At the RPBE at r2SCAN's lattice level, the (Al_Hf + N_O) complex in monoclinic HfO2 (q = +3, 3-coordinate O site, point group C1) shows a shortest N–O bond length at the defect of 1.314 Å and a mean Al–O distance (defect Al to 3 O neighbours) of 1.851 Å. At the r2SCAN+rVV10 level, an N atom (bonded to O and Co, and to Si and Ni of the surface) of intact adsorbed Co(CO)3(NO) on pristine (010) facet of Pnma NiSi (smallest lattice constant b) (adsorption density 0.89 nm⁻²) (remark: the thin slab distorts; the surface is metastable, as it has a lower form; partly dissociated, with a bond stretched by over 18%; a bond of the surface opens) shows a d(N–O) of 1.50 Å, a d(N–Co) of 2.02 Å, a bond length between adsorbate N and surface Si of 1.83 Å, a bond length between adsorbate N and surface Ni of 2.01 Å and a height relative to the topmost heavy atom of the surface before adsorption of 0.9 Å. At the r2SCAN+rVV10 level, an N atom (in NO; bonded to O, and to 3 Cu of the surface) of reacted FNO (split into F (on Cu) and NO (on Cu)) on bare Cu(111) surface (adsorption density 1.14 nm⁻²) (remark: other products may be lower) shows a d(N–O) of 1.20 Å, a shortest N–Cu bond length to the surface of 1.96 Å, a max. N-Cu bond length (adsorbate-substrate) of 2.00 Å and a height relative to the topmost heavy atom of the surface before adsorption of 1.3 Å. According to RPBE at r2SCAN's lattice, a N_i center in corundum (Al2O3) (charge state -1, C1 symmetry) has a nitrogen–oxygen bond distance in the defect center of 1.506 Å. According to r²SCAN, interstitial N in β-Ga2O3 [C2/m] (charge +2, C1 symmetry) has a shortest N–O bond length at the defect of 1.296 Å and a net integrated spin magnetization of 1 Bohr magnetons. According to r²SCAN, the (Li_Zn + N_O) complex in ZnGaInO4 [P2/m] (Ga and Zn arranged in rows, defect of C1 symmetry in the +3 charge state) (remark: further local modes may be missing) has a shortest N–O bond length at the defect of 1.329 Å, a mean Li–O distance (defect Li to 2 O neighbours) of 1.787 Å and a net integrated spin magnetization of 1 Bohr magnetons. At the r²SCAN level, the (Hf_Si + N_O) complex in low quartz (SiO2) (charge state +2, C1 symmetry) shows a nitrogen–oxygen bond distance in the defect center of 1.329 Å and a net integrated spin magnetization of 1 Bohr magnetons. According to HSE06 at r2SCAN's lattice, N on O's site in bixbyite In2O3 [Ia-3] (charge +2, C1 symmetry) has a nitrogen–oxygen bond distance in the defect center of 1.380 Å.